{"formula": "KRbS", "sg": "Pnma", "xc": "r2SCAN+rVV10", "density [g/cm³]": 2.74, "energy above competing phases [meV/atom]": -22, "cohesive energy [eV/atom]": 2.88}
{"formula": "half-Heusler TiFeTe", "xc": "r2SCAN", "density [g/cm³]": 7.70, "energy above competing phases [meV/atom]": 150, "cohesive energy [eV/atom]": 4.28}
{"formula": "ZrScF₇", "sg": "P4̄2₁m", "xc": "r2SCAN", "density [g/cm³]": 3.55, "energy above competing phases [meV/atom]": 63, "cohesive energy [eV/atom]": 5.84}
{"formula": "Cd₃O₂Cl₂", "sg": "P2₁/c", "xc": "r2SCAN", "density [g/cm³]": 5.64, "energy above competing phases [meV/atom]": -5, "cohesive energy [eV/atom]": 2.95}
{"formula": "AgY", "sg": "Pm3̄m", "xc": "PBE", "density [g/cm³]": 6.75, "energy above competing phases [meV/atom]": -62, "cohesive energy [eV/atom]": 3.71, "states at Fermi level [per eV per atom]": 0.60}
{"formula": "InLi₃Rb₂S₄", "sg": "P4₂22", "xc": "r2SCAN", "density [g/cm³]": 3.07, "energy above competing phases [meV/atom]": -27, "cohesive energy [eV/atom]": 3.43}
{"formula": "Ga₄V₂Er", "sg": "I4/mmm", "xc": "r2SCAN", "density [g/cm³]": 8.17, "energy above competing phases [meV/atom]": 9, "states at Fermi level [per eV per atom]": 0.47}
{"formula": "HfPbO₃", "sg": "Ima2", "xc": "r2SCAN", "density [g/cm³]": 10.24, "energy above competing phases [meV/atom]": 19, "cohesive energy [eV/atom]": 6.30}
{"formula": "PdCeP", "sg": "P6₃/mmc", "xc": "r2SCAN+rVV10", "density [g/cm³]": 7.59, "energy above competing phases [meV/atom]": -73, "cohesive energy [eV/atom]": 5.48, "states at Fermi level [per eV per atom]": 0.34}
{"formula": "CuNi₂MgY₃", "sg": "Pmmn", "xc": "r2SCAN", "density [g/cm³]": 5.32, "energy above competing phases [meV/atom]": 70, "cohesive energy [eV/atom]": 4.13, "states at Fermi level [per eV per atom]": 0.71}
{"formula": "ZnSe", "sg": "P4/nmm", "xc": "r2SCAN+rVV10", "density [g/cm³]": 5.38, "energy above competing phases [meV/atom]": 189, "cohesive energy [eV/atom]": 2.83, "measured": "ZnSe (F-43m): cohesive energy = 119.2 kcal/mol, or 2.585 eV per atom (atomization energy per formula unit); ZnSe (zincblende, F-43m): density = 5.27 g/cm³"}
{"formula": "KLa2CuTe4", "sg": "P2/m", "xc": "r2SCAN", "density [g/cm³]": 5.27, "energy above competing phases [meV/atom]": 40, "cohesive energy [eV/atom]": 4.16}
{"formula": "dolomite-type BaTi(BO3)2", "sg": "R-3", "xc": "r2SCAN+rVV10", "density [g/cm³]": 4.24, "energy above competing phases [meV/atom]": 7, "cohesive energy [eV/atom]": 6.78}
{"formula": "KRu2As2", "sg": "I4/mmm", "xc": "r2SCAN+rVV10", "density [g/cm³]": 6.18, "energy above competing phases [meV/atom]": -56, "cohesive energy [eV/atom]": 4.55, "states at Fermi level [per eV per atom]": 0.48}
{"formula": "PbAgLu", "sg": "P6̄2m", "xc": "r2SCAN", "density [g/cm³]": 11.49, "energy above competing phases [meV/atom]": 20, "cohesive energy [eV/atom]": 3.70, "states at Fermi level [per eV per atom]": 0.12}
{"formula": "Cu3Sb4S8", "sg": "Pm", "xc": "PBE", "density [g/cm³]": 4.55, "energy above competing phases [meV/atom]": 28, "cohesive energy [eV/atom]": 3.28, "states at Fermi level [per eV per atom]": 0.44}
{"formula": "Cu₄Cs₃Se₄", "sg": "P2/m", "xc": "PBE", "density [g/cm³]": 4.88, "energy above competing phases [meV/atom]": 8, "cohesive energy [eV/atom]": 3.05, "states at Fermi level [per eV per atom]": 0.22}
{"formula": "PtPd₂Dy₅", "sg": "Cmcm", "xc": "r2SCAN", "density [g/cm³]": 10.66, "energy above competing phases [meV/atom]": 41, "states at Fermi level [per eV per atom]": 0.81}
{"formula": "KPtGe3", "sg": "I4mm", "xc": "r2SCAN+rVV10", "density [g/cm³]": 7.29, "energy above competing phases [meV/atom]": 16, "cohesive energy [eV/atom]": 4.15, "states at Fermi level [per eV per atom]": 0.37}
{"formula": "Cu₂HfSi₂", "sg": "Cmcm", "xc": "r2SCAN", "density [g/cm³]": 8.39, "energy above competing phases [meV/atom]": 52, "cohesive energy [eV/atom]": 5.06, "states at Fermi level [per eV per atom]": 0.30}
{"formula": "Tl8Sm7InSe16", "sg": "R-3m", "xc": "r2SCAN+rVV10", "density [g/cm³]": 7.17, "energy above competing phases [meV/atom]": 16}
{"formula": "InLuI₄", "sg": "C2/m", "xc": "r2SCAN+rVV10", "density [g/cm³]": 5.35, "energy above competing phases [meV/atom]": 50, "cohesive energy [eV/atom]": 3.32}
{"formula": "Th3P4", "sg": "I-43d", "xc": "r2SCAN", "density [g/cm³]": 8.35, "energy above competing phases [meV/atom]": -97, "cohesive energy [eV/atom]": 6.11, "measured": "density = 8.56 g/cm³"}
{"formula": "GeSi₁₀N₁₂", "sg": "I4̄3m", "xc": "r2SCAN", "density [g/cm³]": 3.25, "energy above competing phases [meV/atom]": 57, "cohesive energy [eV/atom]": 5.81}